[r2SCAN] ZrMnAu6 in C2/m: states at Fermi level with spin-orbit coupling = 0.36 per eV per atom
[r2SCAN] RhPb2 in I4/mcm: states at Fermi level with spin-orbit coupling = 0.49 per eV per atom
[r2SCAN] MnNi4Sn in C2/m: states at Fermi level with spin-orbit coupling = 0.51 per eV per atom
[r2SCAN] Y3Ir2In in P4/mmm: states at Fermi level with spin-orbit coupling = 0.47 per eV per atom